HfO2 (Pca21), Ti on Hf's site next to Y on Hf's site, charge 0, spin 1/2, about C1 symmetry, nucleus: Ti with 7 O at 1.88 to 2.29 Å, part of the defect, 2.15 Å from the atom with the most spin / PBEsol on HSE06 geometries (remark: a lower, rearranged state exists; the electron may be partly the host's own) / spin density integrated over the atom's Voronoi cell: -0.023 electrons
4H-silicon carbide, F incorporated on the C sublattice paired with vanadium incorporated on the Si sublattice, 4H polytype, charge +3, spin 1/2, on the quasi-cubic site of C and the quasi-cubic site of Si, about C1 symmetry, nucleus: F with 1 Si at 1.82 Å, part of the defect, 2.82 Å from the atom with the most spin / DFT-HSE06 / spin density integrated over the atom's Voronoi cell: 0.002 electrons